Task: estimate the r²SCAN+D3(BJ) result for HfZrPt₂S₆Se₂ (space group Cm, monoclinic) (remark: doubtful).
Answer: hole effective mass mh* harmonically averaged over directions 1.157 m_e

Task: estimate the DFT-PBEsol result for double perovskite Ba2MgWO6 (space group Fm-3m) (remark: doubtful).
Answer: hole effective mass mh* harmonically averaged over directions 1.692 m_e

Q: What does DFT-PBEsol give for InAl4As4Sb (space group R3m)?
A: The hole effective mass mh* harmonically averaged over directions is 0.219 m_e, the Hill-averaged shear modulus GH is 33.81 GPa, the modulus of elasticity (Hill average) is 86.19 GPa, the elastic constant C11 is 114.6 GPa and the elastic constant C12 is 40.62 GPa.

Q: What does DFT-r2SCAN give for Hf3TiRh4P4 (space group P-43m)?
A: The hole effective mass mh* harmonically averaged over directions is 0.358 m_e.

Q: What does DFT-PBEsol give for YCuOTe (space group P4/nmm) (remark: doubtful)?
A: The hole effective mass mh* harmonically averaged over directions is 0.397 m_e.

Q: What does DFT-r2SCAN give for Ga₂TeSSe (space group Cc, monoclinic)?
A: The hole effective mass mh* harmonically averaged over directions is 0.503 m_e and the maximum zone-centre phonon frequency ω_max of the modelled cell is 353.4 1/cm.

Q: What does r²SCAN+rVV10 give for AgScMnCl₆ (space group P312, trigonal)?
A: The hole effective mass mh* harmonically averaged over directions is 1.157 m_e and the highest spin magnetic moment among all atomic sites is 4.540 Bohr magnetons.

Q: What does TPSS give for yttrium lithium fluoride (space group P4/mmm, tetragonal)?
A: The hole effective mass mh* harmonically averaged over directions is 2.426 m_e.

Q: What does TASK give for CsYTe₂ (space group R3m, rhombohedral)?
A: The hole effective mass mh* harmonically averaged over directions is 0.509 m_e.

Q: What does DFT-PBEsol give for ordered AlAs₀.₅Sb₀.₅ (space group P3m1, trigonal)?
A: The hole effective mass mh* harmonically averaged over directions is 0.222 m_e, the Hill-averaged shear modulus GH is 32.29 GPa, the modulus of elasticity (Hill average) is 82.32 GPa, the elastic constant C11 is 107.8 GPa and the elastic constant C12 is 41.18 GPa.

Q: What does DFT-r2SCAN give for MgSi2O5 (space group Cmcm)?
A: The hole effective mass mh* harmonically averaged over directions is 2.815 m_e.

Task: estimate the PBEsol+D3(BJ) result for AlPOTe₃ (space group P1, triclinic) (remark: doubtful).
Answer: hole effective mass mh* harmonically averaged over directions 1.234 m_e

Q: What does DFT-r2SCAN give for Cs₂CaCdP₂ (space group P-4m2, tetragonal) (remark: doubtful)?
A: The hole effective mass mh* harmonically averaged over directions is 0.977 m_e.

Q: What does DFT (LDA) give for Ba₂TiPbO₆ (space group Fm-3m, cubic) (remark: doubtful)?
A: The hole effective mass mh* harmonically averaged over directions is 1.190 m_e.

Q: What does TASK give for SrGaSb (space group P3m1, trigonal)?
A: The hole effective mass mh* harmonically averaged over directions is 0.313 m_e.

Q: What does DFT-r2SCAN give for ZnGePSb (space group Cc, monoclinic)?
A: The hole effective mass mh* harmonically averaged over directions is 0.132 m_e and the maximum zone-centre phonon frequency ω_max of the modelled cell is 356.2 1/cm.